Simulation summary

When a (10-10)-oriented SnCu3 surface (P6_3/mmc) (14.3 Å thick film) is calculated with DFT-PBEsol, the work function is 4.47 eV.
When a gallium-on-zinc substitution in ZnNiIrBa (R3m) (substituted fraction x = 1/8) is calculated with DFT-PBEsol, the density of states within about 0.4 eV of the Fermi level is 0.678 states/eV per atom.
We ran r2SCAN+D3(BJ) on neutral selenium on the gallium site (site 3 of 4) in ordered In0.5Ga0.5Se0.125Te0.875 (Pm) (pure-element reservoirs, 32-atom supercell) and found that its formation energy is 1.82 eV.
We ran PBEsol+DMFT on Rh3Ir4Fe (C2/m) and found that its largest lasting moment of a d shell in the paramagnet is 2.354 μB and its largest instantaneous moment of a d shell is 2.703 μB.
We ran DFT-PBEsol on Cu3Pt (P6_3/mmc) and found that its density of states within about 0.2 eV of the Fermi level is 0.369 states/eV per atom.
We ran mTASK on a 2D sheet of ordered PtSe1.5Te0.5 (C2/m) (layer count 1) and found that its electron affinity is 3.79 eV.
When neutral platinum on the aluminum site in AlPdPt6 (P4/mmm) (pure-element reservoirs, 32-atom supercell) is calculated with AM05 (remark: doubtful: it includes the strain energy of another functional's geometry), the formation energy is 2.68 eV.
We ran DFT (LDA) on Nb3B4 (Immm) and found that its density of states within about 0.2 eV of the Fermi level is 0.298 states/eV per atom.